DFT results

monoclinic HfO2 (P21/c), Lu on Hf's site, net spin 1 μB at charge 0 and 0 μB at charge -1; HSE06 (remark: the same atoms are lower as another defect; the host also self-traps holes; from an extrapolated curve; such barriers missed their lab check, and real ones can be far lower); classical hole-capture energy barrier from the crossing of the configuration-coordinate curves, initial charge -1 0.06 eV; Marcus activation energy for hole capture by the defect in charge state -1 0.08 eV
hexagonal gallium mononitride, nitrogen-on-gallium antisite (N_Ga), total magnetic moment 1 μB for q = -1 and 2 μB for q = -2; HISS (remark: the spin is unsure; such barriers missed their lab check, and real ones can be far lower); classical activation energy for electron capture at charge -1, from the CC diagram 0.00 eV; Marcus activation energy for electron capture by the defect in charge state -1 0.00 eV; Marcus activation energy for hole capture by the defect in charge state -2 0.77 eV
4H-carborundum, tungsten interstitial defect (W_i), total magnetic moment 1 μB for q = +1 and 0 μB for q = 0; r2SCAN (remark: from an extrapolated curve; such barriers missed their lab check, and real ones can be far lower); classical hole-capture energy barrier from the crossing of the configuration-coordinate curves, initial charge 0 0.93 eV
InGaZnO4 (P2/m), Os on Ga's site, with its cations ordered, net spin 1 μB at charge +2 and 0 μB at charge +1; DD-r²SCAN (remark: the spin is unsure; from an extrapolated curve; such barriers missed their lab check, and real ones can be far lower); classical hole-capture energy barrier from the crossing of the configuration-coordinate curves, initial charge +1 0.66 eV
alpha-quartz silicon(IV) oxide, substitutional rhenium impurity at the silicon site (Re_Si), spin-polarized, total moment 4 μB at charge state -1 and 3 μB at charge state -2, not the lowest-energy structure but a metastable one at charge state -2; r2SCAN (remark: the spin is unsure; a lower electronic state was found; one vibration describes it poorly; such barriers missed their lab check, and real ones can be far lower); classical activation energy for electron capture at charge -1, from the CC diagram 0.42 eV
monoclinic zirconium(IV) oxide, substitutional osmium impurity at the zirconium site (Os_Zr), total magnetic moment 2 μB for q = +2 and 3 μB for q = +1; DD-r²SCAN (remark: a lower electronic state was found; the carrier changes its orbital on the way; the host also self-traps holes; from an extrapolated curve; such barriers missed their lab check, and real ones can be far lower); classical hole-capture energy barrier from the crossing of the configuration-coordinate curves, initial charge +1 0.02 eV
β-Si3N4 (P63/m), Ge on N's site, on the N site with 3 Si neighbours at a mean 1.73 Å, net spin 1 μB at charge 0 and 0 μB at charge -1, in a metastable form at charge -1; DD-r²SCAN (remark: one charge is never the lowest (negative U); such barriers missed their lab check, and real ones can be far lower); classical activation energy for electron capture at charge 0, from the CC diagram 0.66 eV; Marcus activation energy for electron capture by the defect in charge state 0 0.64 eV
diamond cubic elemental silicon, complex of a hydrogen interstitial defect and palladium on a lattice site (H_i–Pd_Si), total magnetic moment 0 μB for q = +1 and 1 μB for q = 0; HISS (remark: from an extrapolated curve; such barriers missed their lab check, and real ones can be far lower); classical activation energy for electron capture at charge +1, from the CC diagram 1.97 eV